DFT results

Compound  Space group  Case  Method  Calculated VBM–CBM gap [eV]
Na6SiWO8  P2  -0.5% biaxial strain in the (100) plane  DFT (LDA)  2.95